WN [No. 221], fluorine trapped by the tungsten vacancy, F coordination: 3 W, host N off-site by PBEsol on rescaled r2SCAN geometries (remark: not checked against measurements; the lowest interstitial has a host atom off its site, which may take a high barrier to reach; in the undisturbed crystal it would dissolve less, bind to vacancies much more strongly and perhaps move faster) -> interstitial F–vacancy binding energy without zero-point correction (positive = attractive) 3.48 eV, trapping energy of interstitial fluorine at the vacancy (positive if trapping is favourable, including r2SCAN zero-point energy) 3.48 eV
zinc-blende GaAs [F-43m], Sb on As's site, neutral, 1e20 defects/cm³ by PBEsol (partly with r2SCAN force constants) + T-matrix and Boltzmann transport (remark: the same calculation in r2SCAN missed its lab check) -> phonon thermal conductivity degradation (T = 300 K) 19 %, excess thermal resistivity at 300 K 6.6 m K/kW